First-principles data

Compound & Symmetry & System & Functional & Result \\
\hline
Ag2Al2TeS3 & C2 & - & r²SCAN & refractive index with the optical electric field at polar angle 82° from the z-axis and azimuthal angle 0° from the x-axis 2.381; refractive index n$_{b}$ (E ∥ b) 2.424; refractive index with the optical electric field at polar angle 8° from the z-axis and azimuthal angle 180° from the x-axis 2.472 \\
LaPtGe & I4$_{1}$md, #109 & - & r²SCAN & rms atomic displacement of lanthanum per Cartesian direction at 298 K 0.096 angstrom; rms atomic displacement of platinum per Cartesian direction at 298 K 0.094 angstrom; rms atomic displacement of germanium per Cartesian direction at 298 K 0.099 angstrom \\
SrCuInSe3 & P21/m & at 300 K & r2SCAN+rVV10 & ω at 50% κ$_{ph}$ accumulation (100 nm grains) 44 cm^-1; ω at 90% κ$_{ph}$ accumulation (100 nm grains) 120 cm^-1 \\
Y5GaSe4 & I4/m & - & r²SCAN & Drude plasma frequency in the a direction 3.6 eV; plasma energy along the c axis 4.2 eV \\